compound, symmetry, theory, remark, result
RbKTe, Pnma, r2SCAN+rVV10, -, energy separation ΔE to the next valence band 0.00 eV
ZnAlBS₄, "I4̄, No. 82", r2SCAN meta-GGA, -, Zn 3d electron count per atom (filled states) 10; band center ε_3d − E_VBM of occupied Zn states -6.09 eV; Al 3p electron count per atom (filled states) 1.6; B 2p electron count per atom (filled states) 2.3; S 3p electron count per atom (filled states) 4.7; band center ε_3p − E_VBM of occupied S states -2.59 eV
LiTaO₂F₂, "P2₁/c, No. 14", r2SCAN meta-GGA, -, energy separation ΔE to the next valence band 0.00 eV
Ca₁₁InP₉, "Iba2, No. 45", r2SCAN meta-GGA, -, mean Bader charge on calcium atoms 1.41 e; mean Bader charge on indium atoms 0.59 e; mean Bader charge on phosphorus atoms -1.79 e
PtSiS, "P2₁3, No. 198", HSE06 hybrid DFT, -, calculated direct gap E_g^dir 2.21 eV; calculated electronic band gap E_g with SOC included 1.96 eV; calculated lowest direct energy gap with spin–orbit effects 2.16 eV
RbNaAg₂Br₄, "I222, No. 23", r2SCAN+rVV10, -, average atomic basin volume of rubidium from Bader analysis 27.1 Å³; average atomic basin volume of sodium from Bader analysis 10.2 Å³; average atomic basin volume of silver from Bader analysis 23.6 Å³; average atomic basin volume of bromine from Bader analysis 38.4 Å³
SrPd4Au8, I4/mmm, r2SCAN meta-GGA, -, shear modulus G 32.3 GPa; elastic modulus 89.3 GPa; ν 0.38; density ρ 14.5 g/cc; B 127 GPa; universal elastic anisotropy (A_U) 1.3
uranyl metaborate (UB₂O₆), "C2/c, No. 15", r2SCAN+rVV10, -, electron effective mass m* 29.00 mₑ
PuTiO₅, "C2/m, No. 12", r2SCAN shifted to the HSE06 gap, -, calculated E_onset − E_g 0.15 eV; direct absorption onset at α = 10 μm⁻¹ 2.61 eV; coefficient of direct absorption for 589 nm light 0.00 per μm; photovoltaic efficiency limit of a 0.5 μm film from direct optical transitions 9.2 %
YSc₂Ag₃, "P4/mmm, No. 123", r2SCAN meta-GGA, -, Y 4d PDOS at E_F (states/eV/Y atom) 0.81; Sc 3d PDOS at E_F (states/eV/Sc atom) 0.91; Ag 4d PDOS at E_F (states/eV/Ag atom) 0.062
Ti₂AuB₂, "Cmmm, No. 65", r2SCAN meta-GGA, "metallic, and in good metals electrons carry most of the heat", κ_el at room temperature from the Wiedemann–Franz relation 41 W/(m K); B/G ratio 1.53; P-wave velocity V_P 6.54 km s⁻¹; shear-wave speed c_s 3.86 km s⁻¹; Debye-averaged speed of sound 4.28 km s⁻¹; Θ_D 560 K; minimum lattice thermal conductivity 1.5 W/(m K)
D03 CrFe₃, -, r2SCAN meta-GGA, -, wavelength of the reflectance dip 460 nm; reflectivity at the dip 54 %
CsPr(CO₃)₂, "P1̄, No. 2", r2SCAN meta-GGA, -, Cs 5p electron count per atom (filled states) 6.0; band center ε_5p − E_VBM of occupied Cs states -6.22 eV; Pr 5d electron count per atom (filled states) 1.1; band center ε_5d − E_VBM of occupied Pr states -3.49 eV; C 2p electron count per atom (filled states) 1.4; band center ε_2p − E_VBM of occupied C states -5.67 eV
CaSb₃, "P1̄, No. 2", HSE06 hybrid DFT, -, calculated electronic band gap E_g with SOC included 0.00 eV
EuRh₂GeSi, "I4mm, No. 107", r2SCAN meta-GGA, -, average volume per atom 18 A^3/atom
Mg₃Cu, "Pnma, No. 62", r2SCAN meta-GGA, -, average volume per atom 19 A^3/atom